[r2SCAN+rVV10] one layer of pseudomorphic Pt on Ru(0001) (remark: the added element's arrangement is assumed): electron work function = 5.62 eV
[ωB97X-D3(BJ)] gaseous ZnCl(OtBu), name: (tert-butoxo)chlorozinc: stockholder (Hirshfeld) charge on Zn = 0.58 e, stockholder (Hirshfeld) charge on Cl = -0.30 e, Hirshfeld partial charge of the tert-butoxo ligand = -0.28 e
[r2SCAN+rVV10//rev-vdW-DF2] solid Al(C7H9N)Cl3 (C7H9N has SMILES Cc1cncc(C)c1), molecular crystal, P-1 symmetry, primitive-cell Z = 2, hypothetical structure with the Ga analogue as template (remark: the same calculation in rev-vdW-DF2 missed its lab check on differences between like compounds): static-lattice sublimation energy = 125.4 kJ mol⁻¹, ΔH_sub(298 K) = 118.8 kJ mol⁻¹
[HSE] La-substituted polar orthorhombic Hf0.75Zr0.25O2 with La on 12.5% of cation sites and 3.12% of the O sites vacant to compensate it, cell and ions relaxed to zero stress, single Hf21Zr7La4O62 SQS cell, single-domain state, 1 along the long axis, 3 along P measured from the fluorite phase (remark: not checked against measurements; the polar phase is strongly distorted; uncertain, as one strain is very soft; functionals disagree widely): 33 component of the piezoelectric strain tensor d = 0.5 pm/V
[r2SCAN+rVV10] H2S adsorbed on silicon (100)-(2×1) terminated with one Br per dimer atom, adsorbed as the whole molecule, 0.85 per square nanometre: surface preparation energy (distortion to the adsorption geometry) = 0.00 eV, adsorbate contribution to the deformation energy = 0.00 eV, adsorbate-surface interaction energy relative to the deformed fragments = -0.20 eV, nonlocal dispersion contribution to the adsorption energy = -0.10 eV, change in zero-point energy upon adsorption = 0.03 eV, highest adsorbate harmonic frequency = 2703 1/cm
[PW6B95-D3(BJ)//ωB97X-D3(BJ)] gas-phase protolysis MoH2Cp2 + HI → MoH2CpI + CpH (remark: the same calculation in ωB97M-V missed its lab check on transition metals' reaction enthalpies): molar reaction enthalpy Δ_rH at T = 298 K = 132.9 kJ mol⁻¹
[LAK with a full core hole on r2SCAN geometries] reduced-density amorphous InGaZnO4 (ρ = 5.24 g cm⁻³), O atom (of a hydroxyl; neighbours In at 2.14 Å (which has 6 O), In at 2.17 Å (5 O); H at 0.967 Å; 0.97 Å from the defect) at interstitial H (charge +1; as a hydroxyl; nearest metals In at 2.6 Å, In at 2.7 Å, Ga at 3.0 Å, Ga at 3.1 Å and Zn at 3.1 Å), 1 eV broadening, energies calibrated against the measured ZnO peak (remark: such values missed their lab check; a learned potential made the glass): O K-edge XANES onset energy at σ = 0.25 Mb = 532.75 eV, center of mass of the O K-edge XAS spectrum between 528 and 548 eV = 538.97 eV, oxygen K-edge absorption peak energy (1st of 4 peaks) = 534.6 eV, O K-edge NEXAFS peak energy (2nd peak out of 4) = 538.5 eV, hν at O K-edge XAS peak 3 of 4 = 541.0 eV, energy position of peak 4 of 4 in the O K-edge X-ray absorption near-edge structure = 547.2 eV
[rev-vdW-DF2] the reaction cyclo[C(C)CHCHCHCH]* + O* → cyclo[C(C)CCHCHCH]* + OH* on Ir(111): C–H distance in the transition state, breaking bond = 1.34 Å, d_TS(H-O), forming bond = 1.28 Å, magnitude of the imaginary frequency at the transition state in the rigid-slab approximation = 1273 1/cm, q_Bader(ads) at the TS = -1.00 e, ZPVE correction to the forward barrier height = -0.14 eV
[HSE] rutile (titanium(IV) oxide), vacancy–Al complex (V_O–Al_Ti), charge 0, spin 1/2, about C1 symmetry, nucleus: Ti with 6 O at 1.86 to 2.04 Å, 2.8 Å from the atom with the most spin (remark: hardly checked against measurements for such a metal; much of the isotropic part may be the PAW potential's error; the orbital term is left out, and may be large): A_iso(⁴⁷Ti) = 5.17 MHz
[RPBE] Co(0001) with one in four surface atoms substituted by Au (remark: the added element's arrangement is assumed): electron work function = 4.99 eV
[PBE0-D3(BJ)//ωB97X-D3(BJ)] gaseous Ta(OEt), name: ethoxotantalum (remark: the singlet is spin-contaminated, so the true gap is probably about twice this): singlet–triplet splitting ΔE_ST (singlet minus triplet, no ZPE) = 0.32 eV
[HISS] wurtzite ZnO (P63mc), Ag on Zn's site, net spin 1 μB at charge 0 and 0 μB at charge -1 (remark: such values missed their lab check): free-to-bound emission linewidth at 0 K (electron capture in charge state 0) = 0.52 eV, emission bandwidth at 0 K for hole capture by a center of charge -1 = 0.44 eV